compound	space group	system	method	remark	result
ScNiSn	P-62m	-	HSE06 hybrid DFT	-	density of states within about 0.4 eV of the Fermi level 0.278 states/eV per atom
ZrNbMoIr	F-43m	neutral Zr_{Ir} center, supercell size: 32 atoms	DFT (PBEsol)	-	density of states within about 0.4 eV of the Fermi level 0.517 states/eV per atom
ZrNi2Ge3	I4/mmm	Bi_{Ge} center (5-fold site), 1 in every 12 substituted	DFT (PBEsol)	-	density of states within about 0.4 eV of the Fermi level 0.427 states/eV per atom
Pd6CuIn	P4/mmm	-	r2SCAN+rVV10	-	density of states within about 0.4 eV of the Fermi level 0.821 states/eV per atom
Cr7Ge	R-3m	two solute atoms near each other	r2SCAN+SOC	doubtful: the run may have ended in a false, metastable or unconverged electronic or spin state	density of states within about 0.4 eV of the Fermi level 0.671 states/eV per atom; net spin moment of the cell 0.042 μB; largest spin moment on one atom 0.005 μB
Mn2Fe4CoPd5	Pmm2	-	r2SCAN meta-GGA	not the ground state	density of states within about 0.4 eV of the Fermi level 0.643 states/eV per atom; spin polarisation near the Fermi level -61.81 %; largest spin moment on one atom 4.153 μB
TaNi3	P63/mmc	vanadium dopant on a Ta site, 1 in every 6 substituted	optB88-vdW	-	density of states within about 0.4 eV of the Fermi level 0.609 states/eV per atom
SrLa3Al8	Cm	neutral La_{Al} center (site 1 of 4), supercell size: 36 atoms	DFT (PBEsol)	-	density of states within about 0.4 eV of the Fermi level 0.580 states/eV per atom
δ-AuSn	P63/mmc	Bi_{Au} center, 1 in every 16 substituted	DFT (PBEsol)	-	density of states within about 0.4 eV of the Fermi level 0.385 states/eV per atom
HfPd2In	P4/mmm	neutral Hf-on-In antisite, 32-atom cell	optB88-vdW	-	density of states within about 0.4 eV of the Fermi level 0.506 states/eV per atom
Sc4Mo4B5C	P1	-	OFR2	-	density of states within about 0.4 eV of the Fermi level 0.477 states/eV per atom
2H-NbS2	-	F_{S} center, 1 in every 16 substituted	HSE06 hybrid DFT	doubtful: the cells may differ in a second way, such as a distortion that only some of them made, so their differences needn't come from the stated change	density of states within about 0.4 eV of the Fermi level 0.434 states/eV per atom
Y8Sb3Te4	C2/m	S_{Te} center (site 3 of 3), 1 in every 8 substituted	r2SCAN meta-GGA	-	density of states within about 0.4 eV of the Fermi level 0.453 states/eV per atom
Cu3AsS4	P-43m	Se_{As} center, 1 in every 4 substituted	r2SCAN meta-GGA	-	density of states within about 0.4 eV of the Fermi level 0.396 states/eV per atom
Ca6Mg5Al	C2/m	Mn_{Mg} center (site 1 of 3), 1 in every 10 substituted	HSE06 hybrid DFT	-	density of states within about 0.4 eV of the Fermi level 0.573 states/eV per atom; spin polarisation near the Fermi level -0.74 %; net spin moment of the cell 4.523 μB; largest spin moment on one atom 4.883 μB
Sr2PdAg3Sb4	P-4m2	neutral Ag_{Sb} center (site 3 of 3), supercell size: 40 atoms	TASK	-	density of states within about 0.4 eV of the Fermi level 0.320 states/eV per atom